First-principles data

α-aluminium oxide, C_Al–Vac_Al complex, charge +2, spin 2, about C1 symmetry, nucleus: Al with 6 O at 1.82 to 2.05 Å, 1.89 Å from the atom with the most spin
functional: DD-PBE0 on HSE06 geometries
remark: the ground state is unsure
quadrupole coupling constant CQ(²⁷Al): -4.78 MHz
spin-up minus spin-down electron count in the atom's Voronoi cell: -0.008 electrons

wurtzite aluminium nitride (space group P63mc), C_N–Vac_N complex, charge +3, spin 1/2, about Cs symmetry, nucleus: Al with 2 N at 1.80 Å and 1 C at 1.89 Å, 1.89 Å from the atom with the most spin
functional: PBEsol on HSE06 geometries
quadrupole coupling constant CQ(²⁷Al): 30.8 MHz
spin-up minus spin-down electron count in the atom's Voronoi cell: -0.003 electrons